DFT results

Calculations on the Σ13 (320)[001] symmetric tilt grain boundary in rock-salt ZrN with r2SCAN yield a minimum N-N distance of 2.86 Å, a nearest-neighbor N-Zr distance (shortest) of 2.13 Å and a minimum Zr-Zr distance of 2.91 Å.